{"compound": "ZnInNS", "space_group": "Pmn21", "method": "HSE06", "me* (HSE06, heaviest direction) [m0]": 0.15, "minimum vertical separation between the two lowest conduction bands near the CBM (HSE06) [eV]": 2.15, "minimum vertical separation between the two lowest conduction bands near the CBM (HSE06, up to 5 eV) [eV]": 2.15}